Compound & Symmetry & Case & Method & Remark & Result \\
\hline
amorphous-phase Al$_2$SiO$_5$ & - & reaction Al-O + NH3 → Al-NH2 + H-O of one molecule with one Al-O bond, at one 1.72 Å bond picked for a low transition state and for a low product, with the attacked Al bonded to 4 O, and the leaving O to 2 Al at an angle of 169° to the bond & transition-state theory on r2SCAN+rVV10 & not checked against measurements; a learned potential made the glass; other bonds change too; may be several orders of magnitude too high; the search is unsure in glasses with a metal; the attacked bond doesn't fully break; no tunnelling or back reaction & log10(r/s⁻¹) for the per-bond rate r at 25 °C and an equilibrium gas pressure of 1 bar -9.9 \\
gaseous Co(C2H4)2 & - & name: bis(ethylene)cobalt & binary-encounter-Bethe (BEB) theory on G0W0 levels//ωB97X-D3(BJ) & not checked against measurements; spin-contaminated & k$_{ion}$ (Maxwellian electrons, k$_{BT}$ = 2 eV) 9.8e-16 m³/s; k$_{ion}$ (Maxwellian electrons, k$_{BT}$ = 3 eV) 5.3e-15 m³/s; k$_{ion}$ (Maxwellian electrons, k$_{BT}$ = 5 eV) 2.7e-14 m³/s; k$_{ion}$ (Maxwellian electrons, k$_{BT}$ = 10 eV) 1.2e-13 m³/s \\
OH-functionalized Si(111) surface with one group bonded to each top-layer Si & - & band of the Si-O stretch of OH bonded to Si (one mode per cell), 1.2 nm² cell & DFT-PBEsol & not checked against measurements; an idealized termination; rough, from few k-points & IR intensity per cell summed over both in-plane directions 63 km/mol \\
hydroxylated m-HfO$_2$($\bar{1}$11) (2.3 terminal OH nm⁻², 2.3 bridging OH nm⁻²) & - & reaction O-H* + SiH(NMe2)3 → O-SiH(NMe2)2* + HNMe2 (first ligand exchange), 1.31 nm² cell & r2SCAN+rVV10 & not checked against measurements & reactant adsorption energy (negative if bound) -1.31 eV; energy of the separated products relative to the separated reactants for the best site identified -1.76 eV \\
BN & F$\bar{4}$3m, No. 216 & recoiling B atom, bonded to 4 N, 184-atom cell at 0 K, kicked about 3° off [100], 53° from pointing at a bonded neighbour, on a line that passes 0.2 Å from the B atom 3.6 Å ahead, one trajectory after a recoil of 35.7 eV & HSE06 on r2SCAN geometries & not checked against measurements & stored defect energy after relaxation 15.81 eV \\
wet-etch step in which HF in water breaks the Al-O bond of the Al₂O₃ cluster model AlCl₂(H₂O)-OAl(OH)₂(H₂O) & - & 3 extra explicit H2O, [etchant] = 1 M, incoming ligand coordinates to the metal first & ωB97M-V/SMD//B3LYP-D4 & this method missed its lab check; the metal has fewer neighbors than in many solids, so may react far more easily than its film; the metal may hold too few waters; ωB97M-V's barriers on metals are below measured ones; forms with a further bridge, which can be much lower, were left out & maximum Gibbs energy rise from the reactants or any minimum to a later transition state at 25 °C 37.9 kJ mol⁻¹; log10 of the per-bond transition state theory rate in s⁻¹ at 25 °C in 1 M etchant 6.2 \\
H-decorated V_O near the interface of HfO$_2$/SiO$_2$/Si(001), model 2 & - & 0.0 Å into the Si from interface 1, the upper (001) face of Si against SiO2 & DFT-HSE06 & one site in one model; not checked against measurements & ΔE$_{pass}$ (molecular H$_2$ reference, E$_F$ at Si midgap, negative if exothermic) 0.54 eV \\
amorphous In-Ga oxide (In:Ga = 3:1) & - & Ga atom (bonded to 4 O; to 5 O without the defect; 2.68 Å from the defect) at interstitial H (charge +1; as a hydroxyl; nearest metals Ga at 2.5 Å, In at 2.5 Å, Ga at 2.7 Å, In at 2.7 Å and Ga at 3.0 Å) & DFT-r2SCAN & such values missed their lab check; a learned potential made the glass; includes a lasting rearrangement of the glass & ⁷¹Ga quadrupolar coupling constant C_Q 19.5 MHz; η$_Q$ 0.55 \\
pristine GaN (10$\bar{1}$0) facet & - & surface Ga atom (bonded to 3 N, and to C of the adsorbate; 0.1 Å above the adsorbate-free surface's top heavy atom; one of 2 alike) beside reacted GaMe3 (split into CH3Ga (on Ga and N) and 2 × CH3 (on Ga)), coverage 1.01 per nm² & r2SCAN+rVV10 & other products may be lower & min. Ga-N bond distance 1.96 Å; d$_{max}$(Ga–N) 2.02 Å; distance from surface Ga to the bonded C atom of the adsorbate 1.97 Å \\
cubic Y2O3 & Ia-3 & F on O's site next to Hf on Y's site, charge -2, spin 1, on the Y site with 6 O at a mean 2.28 Å, about C1 symmetry, nucleus: Hf with 5 O at 2.09 to 2.24 Å, part of the defect, 3.72 Å from the atom with the most spin & PBEsol on HSE06 geometries & - & Voronoi spin population of the atom 0.148 electrons \\
quartz-type GeO$_2$ & - & aluminum–silicon defect pair ($\mathrm{Al_{Ge}}$–$\mathrm{Si_{Ge}}$), charge 0, spin 1/2, about C1 symmetry, nucleus: Ge with 4 O at 1.72 to 1.82 Å, 1.82 Å from the atom with the most spin & DD-PBE0 on HSE06 geometries & HSE06, which gave the structure, may spread the hole too far; the isotropic part lacks core polarization & isotropic ⁷³Ge hyperfine constant 15.0 MHz; anisotropic ⁷³Ge hyperfine coupling constant b (A∥ = a + 2b) 0.45 MHz \\
hydroxylated α-Al$_2$O$_3$(0001) surface with 15.3 bridging OH groups per nm² & - & C atom (in C3H7AlO; bonded to 3 H and C; one of 2 alike) of the adsorbed product of the step O-H* + O-AlMe(OiPr)* → (O)2Al(OiPr)* + CH4 (earlier: AlMe2(OiPr) monomer binds at O-H and loses Me as CH4), coverage 0.73 per nm² & PBEsol ΔSCF on r2SCAN+rVV10 geometries & not checked against measurements; the product may have lower forms & ΔE$_B$(C 1s) vs. C bonded to 3 H and C in AlMe2(OiPr)(g) -1.69 eV \\
Ru substituting for Al at the Σ5 (210)[001] symmetric tilt grain boundary in NiAl with the CsCl structure & - & substituting on the most open Al site, one solute atom per 0.73 nm² & DFT-r2SCAN & not checked against measurements & segregation energy relative to a substitutional site in bulk NiAl (negative = favorable segregation) -0.79 eV \\
diamond (C) & - & sulfur–sulfur defect pair ($\mathrm{S_{C}}$–$\mathrm{S_{C}}$), charge -1, spin 1/2, about Cs symmetry, nucleus: C with 2 C at 1.48 Å and 2 S at 1.66 to 1.92 Å, 1.66 Å from the atom with the most spin, mean of 2 alike & r2SCAN on HSE06 geometries & in a test radical the isotropic part was over 25% off the all-electron value & isotropic HFCC for ¹³C 27.8 MHz; dipolar ¹³C hyperfine coupling constant T (A∥ = a$_{iso}$ + 2T) 11.1 MHz \\
interstitial H near the interface of HfO2 on Ga-terminated GaAs(001) & - & 0.1 Å into the GaAs from interface 2, the lower cation-terminated (001) face of GaAs against HfO2, bonded to 1 O at charge +1, bonded to 1 Ga + 1 Hf at charge -1 & DFT-r2SCAN & one site in one model; the H stays a proton, with its electrons on the stack's own atoms; the same calculation in HSE06 missed its lab check & effective correlation energy U_eff at charge state 0 -0.32 eV \\
Mo & Im$\bar{3}$m, No. 229 & cleavage through a sheet of interstitial C in the (100) plane, 2.52 C per nm² or 1 per 4 primitive cells of the plane, neutral cell, cut between atomic planes 1.58 Å apart & DFT-r2SCAN & not checked against measurements; r2SCAN probably overstates the clean faces' magnetism & segregation energy per C atom from the bulk to the relaxed fracture surface (negative for an embrittler) -2.54 eV; relative change in relaxed cleavage energy compared with the pristine crystal -15.0 %; relaxed cleavage energy (sum over both faces) 5.78 J m-2 \\
TaN & P$\bar{6}$m2, No. 187 & free-standing 3.03 nm thick (0001) film, 21 atomic layers, both faces Ta-terminated, 300 K, current along [11-20], by projection on atomic spheres & DFT-r2SCAN & magnetic here, unlike the bulk, perhaps spuriously; functionals differ widely on its moments; another spin state competes & proportion of the total ballistic conductance G$_{bal}$ in atomic plane 1 from the top (a plane of tantalum) 37.9 %; proportion of the total ballistic conductance G$_{bal}$ in atomic plane 2 from the top (a plane of nitrogen) 1.2 %; proportion of the total ballistic conductance G$_{bal}$ in atomic plane 3 from the top (a plane of tantalum) 3.9 %; proportion of the total ballistic conductance G$_{bal}$ in atomic plane 4 from the top (a plane of nitrogen) 0.2 %; proportion of the total ballistic conductance G$_{bal}$ in atomic plane 5 from the top (a plane of tantalum) 2.2 %; proportion of the total ballistic conductance G$_{bal}$ in atomic plane 6 from the top (a plane of nitrogen) 0.2 % \\
amorphous oxide of In and Zn in the atomic ratio 2:1 & - & Zn atom (bonded to 4 O at 2.00 to 2.02 Å), defect-free, quenched sample 8 & r2SCAN with semicore states & such values missed their lab check; a learned potential made the glass & ⁶⁷Zn quadrupolar coupling constant C_Q 11.9 MHz \\
TS1 for Ge-Si cleavage of GeH(SiH$_3$)$_2$-SiH$_3$ (SiGe cluster model) by HF + H$_3$O⁺ in aqueous solution & - & 3 further explicit waters, etchant at 1 mol/L, its parts already together, dissociative path; at this point: Ge-Si breaks and 2 H transfers & B3LYP-D4/C-PCM & - & interatomic distance r(Ge-Si) for the bond to the departing group 2.664 Å; magnitude of the imaginary frequency ν‡ 1054 cm^-1 \\
amorphous InGaZnO_x (In/Ga/Zn molar ratio 1/3/6) & - & O atom (bonded to 2 Ga and 2 Zn; to 1 Ga and 3 Zn without the defect; 3.92 Å from the defect) at an O vacancy (charge +2; the missing O was bonded to 1 Ga and 3 Zn; nearest metals Zn at 2.0 Å, Zn at 2.0 Å, Ga at 2.2 Å, Zn at 2.8 Å and Ga at 3.0 Å) & DFT-r2SCAN & not checked against measurements; a learned potential made the glass; includes a lasting rearrangement of the glass; without the cell's charged background, about 0.2 eV higher per unit of positive charge; with the core hole its sign may differ & ΔE$_B$(O 1s, initial state) with respect to the pristine-film O average 0.74 eV; O 1s binding energy shift without final-state effects, relative to the same atom in the absence of the defect 0.45 eV \\
SiHF$_2$-SiH$_3$ + HF$_2$⁻ + NH$_4$⁺ (aqueous Si–Si cleavage, Si cluster model) & - & 3 further explicit waters, etchant at 1 mol/L, its parts already together, associative path & DLPNO-CCSD(T)/CBS//B3LYP-D4 plus ωB97M-V/SMD solvation & this method missed its lab check & ΔG(isolated reactants → IM3) at 25 °C (bond broken and new group on the center in IM3) 43.6 kJ mol⁻¹; product-complex free energy at 25 °C, referenced to the free reactants -142.9 kJ mol⁻¹ \\
SiHCl$_3$* → SiCl$_3$* + H* on Co/Si-terminated CoSi(100) with 3.2 Me-amd per nm² & - & 1.56 nm² cell, Me-amd: N,N'-dimethylacetamidinate & rev-vdW-DF2 & this method missed its lab check on clean surfaces' barriers; the layer has a lower arrangement that the search missed; a lower path may have been missed; the saddle is mainly another motion than the bond's breaking & activation barrier relative to the adsorbed reactant 0.65 eV; energy of the activated complex relative to the reactant in the gas phase 0.09 eV \\
amorphous Ga2O3 & - & reaction Ga-O + HBr → Ga-Br + H-O of one molecule with one Ga-O bond, at one 2.01 Å bond picked as typical, with the attacked Ga bonded to 6 O, and the leaving O to 3 Ga at angles of 107° and 131° to the bond & r2SCAN on r2SCAN+rVV10 geometries & the same calculation in r2SCAN+rVV10 missed its lab check on reaction energies; a learned potential made the glass; other bonds change too; the search is unsure in glasses with a metal; the molecule falls apart with no barrier & energy change on reaction, starting from the free gas and the gas-free glass (negative when favoured) 1.50 eV \\
anatase TiO2 & I41/amd & Ni on Ti's site, net spin 1 μB at charge -1 and 2 μB at charge -2 & DFT-r2SCAN & the carrier changes its orbital on the way; the host also self-traps holes; from an extrapolated curve; such barriers missed their lab check, and real ones can be far lower & classical barrier to hole trapping by the defect in charge state -2, from configuration-coordinate curves 0.01 eV \\